Computed values

When CaCuSn (space group Imm2, #44) (r2SCAN cell and atomic positions, with b > c > a) is calculated with HSE06, the ballistic conductance per area (across the (111) plane) is 0.340 ×10¹⁵ S/m².
We ran TASK on LuAlSi (space group Cmcm, #63) (remark: not checked against measurements) and found that its ballistic conductance per area (across the (001) plane) is 0.367 ×10¹⁵ S/m², its ballistic conductance per area (across the (100) plane) is 0.513 ×10¹⁵ S/m², its ballistic conductance per area (across the (010) plane) is 0.275 ×10¹⁵ S/m², its ballistic conductance per area (across the (110) plane) is 0.487 ×10¹⁵ S/m², its ballistic conductance per area (across the (101) plane) is 0.462 ×10¹⁵ S/m² and its ballistic conductance per area (across the (011) plane) is 0.357 ×10¹⁵ S/m².
We ran LAK on Sc$_{3}$OsC$_{4}$ (space group Immm, #71) (remark: not checked against measurements; the lattice has imaginary phonons at 295 K in one or more functionals) and found that its ballistic conductance per area (across the (001) plane) is 0.156 ×10¹⁵ S/m², its ballistic conductance per area (across the (100) plane) is 0.293 ×10¹⁵ S/m², its ballistic conductance per area (across the (010) plane) is 0.652 ×10¹⁵ S/m², its ballistic conductance per area (across the (110) plane) is 0.454 ×10¹⁵ S/m², its ballistic conductance per area (across the (101) plane) is 0.287 ×10¹⁵ S/m² and its ballistic conductance per area (across the (011) plane) is 0.617 ×10¹⁵ S/m².
We ran r²SCAN on LuPdGe (space group Imm2) (r2SCAN structure, axes a < c < b) and found that its ballistic conductance per area (across the (001) plane) is 0.218 ×10¹⁵ S/m², its ballistic conductance per area (across the (100) plane) is 0.413 ×10¹⁵ S/m², its ballistic conductance per area (across the (010) plane) is 0.208 ×10¹⁵ S/m², its ballistic conductance per area (across the (110) plane) is 0.408 ×10¹⁵ S/m², its ballistic conductance per area (across the (101) plane) is 0.376 ×10¹⁵ S/m² and its ballistic conductance per area (across the (011) plane) is 0.218 ×10¹⁵ S/m².
We ran TASK on YCoGe$_{2}$ (space group Cmcm, #63) (remark: not checked against measurements) and found that its ballistic conductance per area (across the (001) plane) is 0.701 ×10¹⁵ S/m², its ballistic conductance per area (across the (100) plane) is 0.597 ×10¹⁵ S/m², its ballistic conductance per area (across the (010) plane) is 0.305 ×10¹⁵ S/m², its ballistic conductance per area (across the (110) plane) is 0.586 ×10¹⁵ S/m², its ballistic conductance per area (across the (101) plane) is 0.661 ×10¹⁵ S/m² and its ballistic conductance per area (across the (011) plane) is 0.686 ×10¹⁵ S/m².
We ran HSE06 on Pd$_{3}$Be (space group Cmcm, #63) (remark: not checked against measurements) and found that its ballistic conductance per area (across the (111) plane) is 0.674 ×10¹⁵ S/m² and its ballistic conductance per area (mean over all planes) is 0.626 ×10¹⁵ S/m².